With r2SCAN ΔSCF on r2SCAN+rVV10 geometries, we obtain for an N atom (bonded to 2 C and Sn, and to Ga of the surface) of intact adsorbed Sn(NMe2)4 on clean amorphous InGaZnO₄ (0.86 nm⁻² coverage) (remark: not checked against measurements; one small patch, and a learned potential made the glass) a N 1s core-electron binding energy shift (ΔCEBE) relative to N attached to 2 C and one Sn in gaseous Sn(N(CH3)2)4 of 0.89 eV, a N 1s core-electron binding-energy shift excluding final-state relaxation, relative to N coordinated by 2 C and Sn in gas-phase Sn(NMe₂)₄ of 2.13 eV and a final-state (screening) part of the N 1s shift (relative to N bonded to 2 C and Sn in gaseous Sn(NMe2)4) of -1.24 eV.
Calculations on VOCl₃ + SiH₃ → VOCl₂ + SiH₃Cl (abstraction, gas phase) with ωB97X-D3(BJ) yield a Hirshfeld charge q(V) in the first product of 0.57 e, a Si–Cl internuclear separation for the new bond in the second-listed product of 2.05 Å, a second-product Mayer bond order for the newly created Si–Cl bond of 1.13 and a Hirshfeld charge of the silicon atom in the second product of 0.34 e.
With DFT-r2SCAN, we obtain for zinc blende Al₀.₇₅Sc₀.₂₅N doped with Ge on 18.8% of cation sites, charge-compensated by cation vacancies on 6.25% of cation sites (zero stress, one Al₂₄Sc₁₂Ge₉N₄₈ special quasirandom structure (SQS)) (remark: not checked against measurements) an energy difference from the wurtzite phase, E − E_wurtzite of 65.3 meV per formula unit.
Calculations on the reaction SiHCl(g) + H* → SiH2Cl* (insertion in a surface bond) at a surface C atom at a step's edge on H-terminated 4H-SiC(0001) with bilayer steps (2.62 nm² supercell) with ωB97M-V//r2SCAN+rVV10 with a CCSD(T) cluster correction (remark: not checked against measurements) yield an activation energy with respect to the adsorbed reactant of 1.62 eV, an ETS − E(separated reactants) of 1.09 eV and an energy barrier of the reverse step of 2.98 eV.
With rev-vdW-DF2, we obtain for the direct conversion of solid Ta₄Cl₁₆F₄ into Ta₄Cl₁₆F₄ vapor (molecular crystal, space group I4̄, Z = 1 in the primitive cell) (remark: this method missed its lab check on differences between like compounds; this functional's sublimation energies depend on the pseudopotentials) a ΔE_sub (static, no vibrations) of 147.2 kJ/mol, an enthalpy change on sublimation at 298 K of 142.2 kJ/mol, a cohesive energy of the crystal relative to unrelaxed molecules of 152.0 kJ/mol and an energy change upon gas-phase geometry optimization of a molecule extracted from the crystal of -4.7 kJ/mol.
With DFT-r2SCAN, we obtain for an O atom (bonded to 3 Zn; 1.53 Å from the defect) at interstitial H (charge +1; as a hydroxyl; nearest metals Zn at 2.3 Å, Zn at 2.4 Å, In at 2.4 Å, Zn at 2.4 Å and In at 2.8 Å) in amorphous In-Zn oxide (In:Zn = 1:2) (remark: such values missed their lab check; a learned potential made the glass) a C_Q(¹⁷O) of 3.42 MHz and an electric-field-gradient (EFG) asymmetry η of 0.42.
With HSE06 + one-dimensional multiphonon theory, we obtain for H at an interstitial site neighboring a S substitutional in Si (total spin moment of 0 μB in the +1 charge state and 1 μB in the 0 charge state) (remark: depends on the cell's size; from an extrapolated curve; near or past the s-wave limit, so it only shows fast capture; such values missed their lab check badly, and real capture can be far faster) an electron capture cross-section σn at room temperature via direct multiphonon emission, defect charge q = +1 before capture of 1.9e-13 cm², an electron capture cross-section σn at 150 K via direct multiphonon emission, defect charge q = +1 before capture of 4e-13 cm², an electron capture cross-section σn at 450 K via direct multiphonon emission, defect charge q = +1 before capture of 1.2e-13 cm², a nonradiative electron capture coefficient at room temperature, direct multiphonon emission, for a center initially in charge state +1 of 4e-06 cm³/s and an activation energy of the electron capture cross-section near 300 K, charge state +1 of -0.03 eV.
With DFT-r2SCAN, we obtain for an O atom (bonded to 1 In and 3 Zn; 3.32 Å from the defect) at an O vacancy (charge 0; the missing O was bonded to 2 In and 2 Zn; nearest metals In at 1.7 Å, Zn at 2.3 Å, In at 2.5 Å, Zn at 2.6 Å and Zn at 3.1 Å) in amorphous In-Zn oxide (In:Zn = 1:3) (remark: not checked against measurements; a learned potential made the glass; it may ionize in a larger cell; includes a lasting rearrangement of the glass; with the core hole its sign may differ) an initial-state O 1s core-level binding energy shift relative to the O average in the defect-free film of 0.46 eV and a ΔEB(O 1s, initial state) with respect to the same site in the defect-free cell of 0.11 eV.